Calculated properties

Compound, System, Theory, Remark, Result
gaseous Nb(O)Me2, name: dimethyloxoniobium, binary-encounter-Bethe (BEB) theory on G0W0 levels//ωB97X-D3(BJ), not checked against measurements, total electron-impact ionization cross section at 50 eV 13.1 Å²; total electron-impact ionization cross section at 70 eV 13.7 Å²; total electron-impact ionization cross section at 100 eV 13.3 Å²; total electron-impact ionization cross section at 200 eV 10.6 Å²; total electron-impact ionization cross section at 500 eV 6.24 Å²; total electron-impact ionization cross section at 1000 eV 3.79 Å²
cubic BN, "sulfur–vacancy defect pair (S_N–V_N), charge +1, spin 1/2, about Cs symmetry, nucleus: B with 3 N at 1.54 to 1.66 Å and 1 B at 2.00 Å, 2.71 Å from the atom with the most spin", r2SCAN on HSE06 geometries, "a lower, rearranged state exists", nuclear quadrupole coupling constant of ¹¹B 0.80 MHz; site spin magnetisation (Voronoi-cell integration) 0.101 electrons